First-principles data

According to RPBE//rev-vdW-DF2, the dissociation of adsorbed HCHO into adsorbed CH$_2$ and O on F-precovered Mo(110) (10.7 F atoms per nm²) (simulation cell of 1.12 nm² in the surface plane) (remark: the layer has a lower arrangement that the search missed; the layer rearranges into a higher form than its reference, and a lower one may exist) has an energy of the transition state less that on the clean surface, both relative to the gas of 0.40 eV.

At the rev-vdW-DF2 level, the reaction Ru(PhEt)(chd)* → Ru(cyclo[CH2CHCHCHCHCH])(PhEt)* + H* on Ru(10-15) precovered with 11.8 H per nm² (1.69 nm² cell, PhEt: ethylbenzene, chd: 1,3-cyclohexadiene) (remark: this method missed its lab check on clean surfaces' barriers; the barrier may be too low, as DFT didn't follow the whole path) shows an energy of the transition state less that on the clean surface, both relative to the gas of 1.79 eV.

According to RPBE//rev-vdW-DF2, the dissociation of adsorbed CH$_3$CH(CH$_3$)OH into adsorbed CH$_3$CH(CH$_2$)OH and H on CH$_2$CHCH$_2$-precovered Ir(111) (2.9 CH$_2$CHCH$_2$ per nm²) (simulation cell of 1.03 nm² in the surface plane) (remark: the layer rearranges into a higher form than its reference, and a lower one may exist) has an energy of the transition state less that on the clean surface, both relative to the gas of 1.13 eV.

According to optB88-vdW//rev-vdW-DF2, the reaction Rh(EtCp)(cod)* + O* → Rh(cyclo[C(CHCH3)CHCHCHCH])(cod)* + OH* on Rh(111) precovered with 7.6 O per nm² (1.57 nm² cell, cod: 1,5-cyclooctadiene) (remark: the same calculation in rev-vdW-DF2 missed its lab check on clean surfaces' barriers; the layer has a lower arrangement that the search missed; the search may have missed a lower arrangement of the layer; it binds differently on the clean surface; the clean surface's cell may differ in width) has an energy of the transition state less that on the clean surface, both relative to the gas of 0.56 eV.

At the optB88-vdW//rev-vdW-DF2 level, SiH$_2$I$_2$* → SiH$_2$I* + I* on Si-precovered Co/Si-terminated CoSi(100) (13.7 Si/nm²) (simulation cell of 1.17 nm² in the surface plane) (remark: the same calculation in rev-vdW-DF2 missed its lab check on clean surfaces' barriers; it binds differently on the clean surface) shows an energy of the transition state less that on the clean surface, both relative to the gas of 1.95 eV.